First-principles data

r²SCAN run on K2MgF4 (I4/mmm) finished: ion-clamped dielectric constant (r²SCAN) = 1.97
r²SCAN run on K2Se2 (P-62m) finished: ion-clamped dielectric constant (r²SCAN) = 3.34
r²SCAN run on Sr2HfGeO6 (P4/mbm) finished: ion-clamped dielectric constant (r²SCAN) = 4.12
r²SCAN run on GeAsH (P213) finished: ion-clamped dielectric constant (r²SCAN) = 8.74